Rb2Ag3CrO4 (Ibam, orthorhombic) by PBE+U → net magnetization 0.2 μB per atom
Co4Ga (I4/m, tetragonal), FM by r2SCAN → net magnetization 1.3 μB per atom
CaMnWO6 (P312, trigonal) by DSH → net magnetization 0.3 μB per atom
Mn3Ni (I4/mmm, tetragonal) by r2SCAN → net magnetization 0.9 μB per atom
EuFCl (P4/nmm, tetragonal), -1% strain applied along the [001] axis by PBEsol+SOC → net magnetization 2.3 μB per atom
TaMnIrNi (Pmmm) by LDA → net magnetization 0.3 μB per atom
SrNi3O4 (Cmmm, orthorhombic) by PBEsol → net magnetization 0.2 μB per atom
Sr2CaRuO6 (I4/m, tetragonal), biaxially strained by -2.4% in the (001) plane by LDA → net magnetization 0.2 μB per atom